HfSe3 (space group P21/m)
functional: r2SCAN meta-GGA
conduction band edge slope dE_c/dT at 300 K with fixed lattice parameters: -0.15 meV/K
conduction band edge shift due to zero-point motion in a fixed cell: -49 meV
CBM renormalization at 300 K without thermal expansion: -70 meV

tetragonal InAlSb2 (space group No. 115)
functional: r2SCAN meta-GGA
temperature derivative of the valence band maximum energy at 300 K without thermal expansion: 0.15 meV/K
ZPR_v at fixed lattice constants: 15 meV
valence band edge shift at 300 K (fixed lattice): 50 meV

tetragonal GeTe2 (space group No. 122)
functional: r2SCAN meta-GGA
conduction band edge slope dE_c/dT at 300 K with fixed lattice parameters: -0.13 meV/K
conduction band edge shift due to zero-point motion in a fixed cell: -23 meV
CBM renormalization at 300 K without thermal expansion: -50 meV

monoclinic MnP4 (space group No. 9)
functional: r2SCAN meta-GGA
conduction band edge slope dE_c/dT at 300 K with fixed lattice parameters: -0.27 meV/K
conduction band edge shift due to zero-point motion in a fixed cell: -79 meV
CBM renormalization at 300 K without thermal expansion: -122 meV

ZnWO4 (space group P2/c)
functional: r2SCAN meta-GGA
temperature derivative of the valence band maximum energy at 300 K without thermal expansion: 0.32 meV/K
ZPR_v at fixed lattice constants: 236 meV
valence band edge shift at 300 K (fixed lattice): 292 meV

Nb2Se9 (space group P-1)
functional: r2SCAN meta-GGA
conduction band edge slope dE_c/dT at 300 K with fixed lattice parameters: -0.53 meV/K
conduction band edge shift due to zero-point motion in a fixed cell: -68 meV
CBM renormalization at 300 K without thermal expansion: -184 meV

Cu2O (space group Pn-3m)
functional: r2SCAN meta-GGA
temperature derivative of the valence band maximum energy at 300 K without thermal expansion: -0.31 meV/K
ZPR_v at fixed lattice constants: -4 meV
valence band edge shift at 300 K (fixed lattice): -85 meV

zinc-blende AlSb
functional: r2SCAN meta-GGA
temperature derivative of the valence band maximum energy at 300 K without thermal expansion: 0.19 meV/K
ZPR_v at fixed lattice constants: 27 meV
valence band edge shift at 300 K (fixed lattice): 69 meV